First-principles data

pristine C54 TiSi2(001), surface Ti atom (bonded to 8 Si, and to S of the adsorbate; level with the adsorbate-free surface's top heavy atom) beside reacted SO2 (split into 2 × O (on Si and Ti) and S (on Si and Ti)), surface coverage 0.64 nm⁻² by r²SCAN on r²SCAN+rVV10 geometries (remark: the thin slab distorts; the surface is metastable, as it has a lower form; other products may be lower) -> net Bader charge of the titanium atom in the ground state 1.31 e, q_Bader(Ti) with the core hole (hole charge included) 0.90 e
Ti(0001) (clean surface), surface Ti atom (bonded to 2 H and 9 Ti, and to 2 C and Si of the adsorbate; 0.5 Å above the adsorbate-free surface's top heavy atom) beside reacted SiMe3Cl (split into C3H7Si (on Ti), 2 × H (on Ti) and Cl (on Ti)), surface coverage 0.84 nm⁻² by r²SCAN on r²SCAN+rVV10 geometries (remark: other products may be lower) -> net Bader charge of the titanium atom in the ground state 1.11 e, q_Bader(Ti) with the core hole (hole charge included) 0.64 e